Calculated properties

In4AgNi (space group P4/mmm)
functional: LAK
V/N: 24 A^3/atom

Pt2Co3Gd (space group P6/mmm)
functional: DFT-HSE06
magnetization M: 2.3 μ_B/atom

MnAlSn (space group Pnma), -1.6% biaxial strain in the (001) plane
functional: DFT-r2SCAN
wavenumber of the lowest-lying optical phonon at the Brillouin zone centre (negative if imaginary): 101.4 cm⁻¹

ordered Ba0.5Ca0.5I0.25Br1.75 (space group Cm), at the lattice parameters of Sr2Ca2IBr7
functional: r2SCAN+D3(BJ)
wavenumber of the lowest-lying optical phonon at the Brillouin zone centre (negative if imaginary): 17.63 cm⁻¹

PdK2S2 (space group Cmc21)
functional: DFT-HSE06
bulk modulus B: 36 GPa

AlAgTe2 (space group I-42d), (110) biaxial strain, ε = +1.6%
functional: AM05
E_strain: 3.778 meV atom⁻¹
average of the two in-plane principal stresses (tension taken as positive): 1.251 GPa

TaTi2Ge2Si4 (space group C222)
functional: MACE-MPA-0 (machine-learned potential)
remark: without LO-TO splitting
highest Γ-point phonon frequency: 362 cm⁻¹

AlPd2Zr (space group Fm-3m), at the lattice parameters of ZrPd2In
functional: HSE12
electronic DOS in a window of about ±0.2 eV centered on the Fermi energy: 0.524 states/eV per atom
mean Fermi speed: 5.236 10⁵ m/s

NiIrSr2O6 (space group I4/m)
functional: SevenNet-0 (machine-learned potential)
remark: without LO-TO splitting
highest Γ-point phonon frequency: 691 cm⁻¹

CdLiCsTe2 (space group I-4m2)
functional: MACE-MPA-0+D3(BJ) (machine-learned potential)
c44: 10.67 GPa
Poisson's ratio (Hill): 0.260
longitudinal wave velocity of the polycrystalline aggregate: 2.580 km/s
aggregate shear-wave velocity V_S: 1.470 km/s
Debye temperature from elastic wave velocities: 151.0 K

V3W5 (space group Im-3m)
functional: PBEsol+DMFT
computed energy band gap: 0.0 eV

PdCsH3 (space group P63/mmc)
functional: DFT-HSE06
V/N: 18 A^3/atom

InCd2Pd9 (space group P-3m1)
functional: DFT-PBEsol
bulk modulus B: 170 GPa

RhInTe2 (space group R-3m)
functional: DFT-r2SCAN
V/N: 30 A^3/atom

HgNa2Cs2Sb2 (space group R-3m), at the lattice parameters of Cs2Na2HgAs2
functional: DFT-HSE06
wavenumber of the lowest-lying optical phonon at the Brillouin zone centre (negative if imaginary): 25.65 cm⁻¹

AuFe4Zr (space group F-43m)
functional: r2SCAN+rVV10
electronic DOS in a window of about ±0.2 eV centered on the Fermi energy: 0.450 states/eV per atom
near-E_F spin polarization: -20.69 %
maximum local spin moment: 2.652 μB